Calculated properties

Task: estimate the r2SCAN+SOC result for Zr2GaP (R-3m).
Answer: average volume per atom 19.4 Å³ per atom

Task: estimate the r²SCAN result for Y2ScInN4 (Cmmm).
Answer: lowest optical phonon frequency at Γ (imaginary shown as negative) 88.89 cm-1

Q: What does PBEsol give for Mg3V2O8 (Cmce) (remark: without LO-TO splitting)?
A: The maximum zone-center phonon frequency (no LO-TO splitting) is 910 cm-1.

Q: What does r²SCAN give for Ni2CuAl3 (Cmmm) (at 10 GPa)?
A: The DOS within ~0.2 eV of EF is 0.245 states/eV per atom.